[r2SCAN+rVV10//rev-vdW-DF2] adsorbed ZnCl on Ni(111) (remark: the same calculation in rev-vdW-DF2 missed its lab check): E_f [reference phases: Zn(s), HCl(g), H2(g)] = -1.59 eV
[ωB97X-D3(BJ)] gas-phase silylation Rh(EtCp)(CO)2 + SiH4 → Rh(SiH3)(CO)2 + EtCpH, EtCpH: 1-ethylcyclopentadiene: interatomic distance R(Rh-Si) of the newly created bond in the first product = 2.29 Å, Rh-Si Mayer BO (bond formed, product 1) = 1.06, Hirshfeld charge of Rh in the first product = 0.07 e, H–C internuclear separation for the new bond in the second-listed product = 1.11 Å, MBO(H–C) for the new bond in the second product = 0.92
[scalar-relativistic CCSD(T)] neutral Cd atom interacting with a neutral Sn atom in vacuum, lowest electronic state found, relative to the separated-atom limit (remark: not checked against measurements): pair potential V(r) at r = 1.5 Å = 31.98 eV, pair potential V(r) at r = 1.6 Å = 20.87 eV, pair potential V(r) at r = 1.8 Å = 8.798 eV, pair potential V(r) at r = 2 Å = 3.458 eV, pair potential V(r) at r = 2.2 Å = 1.057 eV, pair potential V(r) at r = 2.4 Å = 0.012 eV
[DFT (r2SCAN)] a-InGaZnO (In:Ga:Zn = 2:1:1), O atom (bonded to 1 In, 1 Ga and 1 Zn; 3.11 Å from the defect) at an O vacancy holding one H (charge +1; as H on metal; the missing O was bonded to 3 In and 1 Zn; nearest metals In at 1.9 Å, In at 2.2 Å, In at 2.3 Å, Ga at 3.5 Å and Zn at 3.5 Å) (remark: such values missed their lab check; a learned potential made the glass; includes a lasting rearrangement of the glass): ¹⁷O quadrupolar coupling constant C_Q = 5.13 MHz, electric field gradient asymmetry parameter = 0.78
[binary-encounter-Bethe (BEB) theory on Hartree-Fock orbitals with an ωB97M-V threshold] gaseous Si(SiH3)Cl, name: chloro(silyl)silicon (remark: not checked against measurements): total electron impact ionisation cross-section at 70 eV = 11.2 Å², total electron impact ionisation cross-section at 100 eV = 10.4 Å², total electron impact ionisation cross-section at 200 eV = 7.62 Å², total electron impact ionisation cross-section at 500 eV = 4.22 Å², total electron impact ionisation cross-section at 1000 eV = 2.49 Å²
[r2SCAN+rVV10//rev-vdW-DF2] an adlayer of NH2 on Cu(111), 0.9 nm² cell (remark: a forced packing, past saturation): ΔEf per adsorbate at 14.4 nm^-2 vs. NH3(g) and H2(g), mean = 0.72 eV
[r2SCAN+rVV10] bare monoclinic ZrO2(-111), ligand transfer O* + SF4 → O-SF3* + F*, which hands F to a top Zr atom (originally bonded to 6 O), 1.33 nm² cell (remark: not checked against measurements; no saddle was found; the barrier from the intact adsorbed state is unknown): activation barrier relative to the initial state = 0.00 eV
[optB88-vdW//rev-vdW-DF2] Ru(Me-amd) adsorbed on Ru(0001), Me-amd: N,N'-dimethylacetamidinate (remark: the same calculation in rev-vdW-DF2 missed its lab check): formation energy ΔEf with respect to solid ruthenium and gaseous CH4, NH3 and H2 = 3.93 eV
[PBEsol on HSE06 geometries] 4H-SiC, complex of F in an interstitial position and O in an interstitial position (F_i–O_i), 4H polytype, charge 0, spin 1/2, about Cs symmetry, nucleus: C with 4 Si at 1.89 to 1.91 Å, 2.79 Å from the atom with the most spin (remark: this charge is never the stable one): A_iso(¹³C) = 60.2 MHz, ¹³C anisotropic hyperfine parameter b (A∥ = a + 2b) = 8.90 MHz, net spin within the atom's Voronoi cell = 0.095 electrons
[PBEsol (partly with r2SCAN force constants) + T-matrix and Boltzmann transport] c-In2O3, W-for-In substitution (W_In), indium site of C2 point symmetry, charge q = +3, scattering from mobile carriers omitted, [defect] = 1 × 10²⁶ m⁻³ (remark: the same calculation in r2SCAN missed its lab check on dopants that give free carriers; the defect's scattering is probably a little low): phonon thermal conductivity kph at 300 K for a Casimir length of 20 nm = 3.00 W/(m·K), phonon thermal conductivity kph at 300 K for a Casimir length of 100 nm = 4.72 W/(m·K), phonon thermal conductivity kph at 300 K for a Casimir length of 1000 nm = 7.86 W/(m·K)
[DFT-LDA] HfO2 (polar orthorhombic, Pca2_1) with Sc on 6.25% of cation sites and O-site vacancies of which 1.56% of O sites are compensating and 1.56% uncompensated, zero pressure, single Hf30Sc2O62 SQS realization, lowest switching path found with all atoms free to move independently, 32 f.u. (remark: not checked against measurements; a path that begins at a vacancy wasn't tried): ferroelectric switching barrier = 49.1 meV per formula unit
[transition-state theory on optB88-vdW//r2SCAN+rVV10] a-Al2O3 (7.2 OH/nm²), MoCl5 adsorbed on a full inhibitor layer of CF3C2H4SH (bound by CF3C2H4SH + OH* → C3H4SF3* + H2O; 2.7 per nm²), less one molecule per cell,, 1.11 nm² slab cell, gas phase at 10 Pa (remark: not checked against measurements; one patch of a glass that a learned potential made; the slab has a lower form; with estimated vibrations): log10(equilibrium coverage) of the molecularly adsorbed species at 400 °C, as a fraction of sites and with reactions neglected = -0.8
[DFT (r2SCAN)] B2 NiAl (Pm-3m), Ga on Ni's site (remark: not checked against measurements): trace of the relaxation volume tensor = 6.5 Å³, slope of the defect formation energy versus biaxial strain in the (001) plane (tensile positive) = -51 meV/%, dE_f/dε (uniaxial stress ∥ [100], tensile ε > 0) = -16 meV/%
[r2SCAN-D4//PBE0-D3(BJ)] gas-phase reaction Si(NC4H8)(OMe)3 → Si(OMe)3 + NC4H8, NC4H8: pyrrolidino (remark: not checked against measurements): enthalpy of bond dissociation at 298 K = 383.7 kJ/mol
[rev-vdW-DF2//r2SCAN+rVV10] a-SiO2 (4.1 OH/nm²), reaction O-H* + Ru(cymene)(chd) → O-Ru(cymene)(chd·H)* (Ru(cymene)(chd) = (1,3-cyclohexadiene)(p-cymene)ruthenium), A = 1.45 nm² per cell (remark: r2SCAN+rVV10 missed its lab check on barriers; a lower path may exist; one patch of a glass that a learned potential made; the saddle may be that of another motion; the slab has a lower form): surface reaction barrier starting from the adsorbed state = 0.65 eV, apparent activation energy relative to the separated reactants = -0.48 eV
[LAK on r2SCAN geometries] amorphous Ga2O3, O atom (neighbours Ga at 1.87 Å (which has 4 O), Ga at 1.91 Å (4 O), Ga at 1.94 Å (4 O); 2.06 Å from the defect) at an O vacancy (charge +2; the missing O was bonded to 3 Ga; nearest metals Ga at 1.9 Å, Ga at 2.0 Å, Ga at 2.1 Å, Ga at 2.7 Å and Ga at 2.9 Å) (remark: such values missed their lab check; a learned potential made the glass): ¹⁷O quadrupolar coupling constant C_Q = 6.43 MHz, electric field gradient asymmetry parameter = 0.19
[r2SCAN+rVV10//rev-vdW-DF2] SiClF* → SiCl* + F* on the Si-terminated TaSi2(10-12) surface (remark: not checked against measurements): ΔEr (each adsorbed species calculated separately) = -0.28 eV
[B2GP-PLYP-D3(BJ)//ωB97X-D3(BJ)] TaCl⁻ + OH channel of dissociative attachment to TaCl(OH) in the gas phase (remark: not checked against measurements; includes a large, rough spin-orbit shift; a ground state's spin is unsure): reaction threshold energy from thermochemistry at 0 K = 4.52 eV
[HSE06 ΔSCF on r2SCAN geometries] amorphous InGaZnO4 of low density (5.24 g/cm³), O atom (neighbours Ga at 1.84 Å (which has 4 O), Ga at 1.84 Å (4 O), In at 2.50 Å (5 O); 2.35 Å from the defect) at interstitial H (charge -1; as H on metal; nearest metals In at 1.8 Å, In at 1.9 Å, Zn at 2.6 Å, Ga at 2.8 Å and In at 3.4 Å) (remark: not checked against measurements; a learned potential made the glass; usually not the lowest form at this charge; includes a lasting rearrangement of the glass; without the cell's charged background, about 0.2 eV higher per unit of positive charge): O 1s chemical shift in binding energy, referenced to the average of all O sites in the defect-free film = -0.14 eV
[transition-state theory on ωB97M-V//r2SCAN+rVV10] hydroxylated monoclinic HfO2(-111) with 2.3×10¹⁴ cm⁻² terminal and 2.3×10¹⁴ cm⁻² bridging OH groups, reaction O-H* + SiH3(NSi2H6) → O-SiH3* + disilazane (first ligand exchange), A = 1.31 nm² per surface cell (remark: r2SCAN+rVV10 missed its lab check on barriers; other bonds change too; the products lie above the transition state): log10 of the reaction rate per free site in s⁻¹ from the gas at 1 Torr and 300 °C = 3.8, log10 of the reaction rate per free site in s⁻¹ from the gas at 1 Torr and 400 °C = 3.1
[hybrid DFT (HSE06)] Si2N2O (Cmc21, No. 36), B-for-Si substitution (B_Si), charge 0, spin 1/2, about C1 symmetry, nucleus: N with 1 B at 1.56 Å and 2 Si at 1.72 Å, 2.6 Å from the atom with the most spin: ¹⁴N Fermi contact hyperfine constant = 1.40 MHz, ¹⁴N dipolar HFCC A_dip (A∥ = A_iso + 2A_dip) = 2.58 MHz, ¹⁴N nuclear quadrupole coupling constant = -2.06 MHz, asymmetry parameter η = 0.24, net spin within the atom's Voronoi cell = 0.046 electrons, s contribution to the site's PAW-sphere spin magnetisation = 0.001 electrons
[DFT (r2SCAN)] Ir (Fm-3m, No. 225), I hopping between interstitial positions, the diffusing iodine pushes a host iridium atom off its site and takes its place along the way (remark: not checked against measurements; the small cell strains the interstitial, raising its energy; the small cell strains the saddle, raising its energy): migration barrier for 3D diffusion without ZPE correction = 1.71 eV, activation barrier for 3D migration including zero-point vibrational energy = 1.70 eV
[LAK on r2SCAN geometries] amorphous In-Ga-O with In:Ga = 1:5, O atom (bonded to 3 Ga; 3.95 Å from the defect) at interstitial H (charge -1; as a hydroxyl; nearest metals Ga at 2.4 Å, Ga at 2.4 Å, In at 2.5 Å, In at 2.6 Å and Ga at 3.0 Å) (remark: such values missed their lab check; a learned potential made the glass; metals trap two of the electrons, and in HSE06 such forms are almost never as stable as charge +1): ¹⁷O quadrupolar coupling constant C_Q = 5.84 MHz
[PBEsol ΔSCF on r2SCAN geometries] wurtzite GaN (P63mc), F on N's site next to interstitial H, charge +1, atom: Ga with 3 N at 1.89 to 1.91 Å and 1 F at 1.93 Å, 1.9 Å from the defect (remark: such values missed their lab check, which had only other elements): Ga 2p core-level shift relative to the perfect crystal = 0.95 eV